First-principles data

- LiGaMn2O6 (space group No. 146): r²SCAN+rVV10 largest on-site spin moment 2.668 Bohr magnetons
- TiMo3 (space group No. 71): PET-MAD-S 1.6 (machine-learned potential) Hill-averaged shear modulus GH 78.18 GPa, Hill Young's modulus EH 204.3 GPa, Poisson's ratio (Voigt–Reuss–Hill average) 0.307, longitudinal acoustic velocity (polycrystalline average) 5.648 km s⁻¹, transverse wave speed cT in a polycrystalline solid 2.981 km s⁻¹, θD from the mean sound velocity 395.0 K
- Co3PdNi (space group No. 160): PBEsol average volume per atom 11.4 Å³ per atom
- SiGe (space group No. 146), neutral v(Ge) center (site 1 of 4), 48-atom cell, Si-rich growth conditions: r²SCAN formation enthalpy 4.04 eV
- Ag4TiTe4 (space group I-42m): HSE06 calculated largest energy gap near the Fermi level 1.580 eV, calculated HOMO-LUMO gap 1.580 eV
- Mn2AlGaGe2 (space group No. 74): LDA average volume per atom 14.1 Å³ per atom
- SrAu2AgAl2, (11-20)-oriented slab, ca. 9 Å thick, outermost silver exchanged for cadmium: HSE06 calculated band gap Eg 0.00 eV
- Au14CuGe (space group No. 38), neutral v(Au) center (site 3 of 7), 32 atoms per supercell, pure elements as reference: r²SCAN+D3(BJ) formation enthalpy 0.33 eV
- TiPtAu7 (space group Imm2): r²SCAN+SOC (remark: doubtful: it includes the strain energy of another functional's geometry) formation energy referenced to the I4/mmm phases of TiPt8 and TiAu8 15.13 meV atom⁻¹
- spinel Mg2VO4: MACE-MPA-0 (machine-learned potential) average volume per atom 10.8 Å³ per atom
- Cs2Rb2KNaAs2 (space group P3m1): PET-OMat-S (machine-learned potential) formation energy -0.29 eV atom⁻¹
- Pb6S5Te (space group No. 10), Bi(Te) center, site fraction 1/4: r²SCAN unit cell dimension a 7.414 Å, unit-cell parameter b 4.295 Å, cell parameter along the c axis 10.50 Å, mean distance between the dopant and its 6 nearest neighbours 3.116 Å, relative change in volume per atom -0.448 %